Crystal & Symmetry & Case & Functional & Remark & Result \\
\hline
B-doped Si3Ge (P-4m2, 1.56% of Ge sites substituted, 1.9×10²⁰ cm⁻³) & - & ordered alloy, neutral dopants in a periodic supercell, undoped r2SCAN lattice parameters, without SOC & r²SCAN & not checked against measurements & EV(doped) − EV(undoped) with the host cores aligned 0.020 eV; unfolded spectral weight of the valence band maximum 99 %; B character of the VBM 0.7 %; dopant-induced CB edge shift (host-core reference) 0.020 eV; retained spectral weight at the conduction band minimum (CBM) 99 %; B character of the CBM 0.2 % \\
gaseous GeH2Br & - & name: bromogermyl radical & ωB97M-V without VV10//ωB97X-D3(BJ) & - & electric dipole moment 1.72 D \\
N2(a) → 2 N(a) step on an Al3Ta(110) slab with Al termination & - & - & rev-vdW-DF2 & this method missed its lab check & forward activation barrier from the adsorbed reactant 0.18 eV; transition-state energy relative to the gas-phase reactant 0.07 eV \\
bare TiN (100) substrate & - & O atom (bonded to H and C; donating an H bond to N) of intact adsorbed HCOOH, coverage = 0.86/nm2 & RPBE ΔSCF on r2SCAN+rVV10 geometries & not checked against measurements; at best metastable, as a reacted form is lower & binding-energy shift ΔEb of the O 1s photoemission peak after adding the work function of the surface without adsorbates, taking O attached to H and C in gas-phase HCOOH as zero -4.74 eV \\
Σ59 (7-13)[11-2] symmetric tilt grain boundary in diamond-cubic Ge & - & - & HSE06 & not checked against measurements; the cut leaves faces that lie above the crystal's plain ones & separation work 1.80 J m⁻² \\
amorphous 10:1:1 indium-gallium-zinc oxide & - & O atom (neighbours Zn at 2.02 Å (which has 5 O), In at 2.12 Å (5 O), In at 2.19 Å (6 O), In at 2.23 Å (6 O); 2.54 Å from the defect) at an O vacancy (charge 0; the missing O was bonded to 4 In; nearest metals In at 1.7 Å, In at 2.3 Å, In at 2.6 Å, In at 2.7 Å and Ga at 3.4 Å) & r²SCAN & not checked against measurements; a learned potential made the glass; it may ionize in a larger cell; with the core hole its sign may differ & initial-state ΔBE(O 1s) vs. the O mean in the defect-free film 0.06 eV; initial-state O 1s core-level binding energy shift relative to the same atom in the defect-free structure 0.45 eV \\
YAl3N4 & Cm & interstitial C, an ordered alloy & DD-RSH-CAM & a lower state may be missing; a charge may not be stable; this method missed its lab check & trap level Et − Ev (+/0) 3.11 eV; trap depth Ec − Et (+/0) 1.16 eV; trap level Et − Ev (0/-) 3.12 eV; trap depth Ec − Et (0/-) 1.15 eV \\
(131) twin boundary in C54 TiSi2 decorated with N interstitials & - & 2.74 solute atoms nm⁻², cell setting with a shortest and c longest & LAK + Landauer transport & the same calculation in r2SCAN missed its lab check on pure metals' clean boundaries; may not be converged & excess specific resistance relative to the clean boundary 0.12 fΩ m²; RA 2.03 fΩ m²; 1 − T̄ (T̄ = mean electron transmission probability) 56.1 %; Landauer conductance per unit area 0.2760 ×10¹⁵ S/m² \\
water-induced Si–C bond rupture in a low-κ organosilicate modeled as a Si(OH)2F-CH3 cluster in aqueous solution & - & 3 additional explicit water molecules, pure water, direct pathway without an adduct & LC-ωPBE-D3(BJ)/SMD//B3LYP-D4 & this method missed its lab check; the change with temperature is unreliable & base-10 logarithm of the per-bond Eyring rate (s⁻¹) in neat water at 80 °C -15.9; base-10 logarithm of the per-bond Eyring rate (s⁻¹) in neat water at 160 °C -12.4 \\
amorphous Ga2O3 (a-Ga2O3) & - & O atom (bonded to 3 Ga; 3.48 Å from the defect) at an O vacancy holding one H (charge -1; as H on metal; the missing O was bonded to 3 Ga; nearest metals Ga at 1.3 Å, Ga at 1.8 Å, Ga at 2.5 Å, Ga at 3.0 Å and Ga at 3.1 Å) & HSE06 on r2SCAN geometries & such values missed their lab check; a learned potential made the glass; metals trap two of the electrons, and in HSE06 such forms are almost never as stable as charge +1 & ¹⁷O quadrupolar coupling constant C_Q 6.24 MHz \\
Cu (111), bare & - & bis(ethylcyclopentadienyl)ruthenium adsorbed on a full inhibitor layer of benzotriazole (bound by benzotriazole → C6H4N3* + ½ H2; 4.7 per nm²), A = 1.48 nm² per cell & transition-state theory on r2SCAN+rVV10 & not checked against measurements; with estimated vibrations & log10[k_des,mol (s⁻¹)] at 150 °C 12.2 \\
cubic RuAl & No. 221 & manganese atom occupying an aluminum lattice site (MnAl) & PBEsol on r2SCAN geometries & not checked against measurements & Mn impurity formation energy, referenced to bulk Mn and bulk Al 1.10 eV \\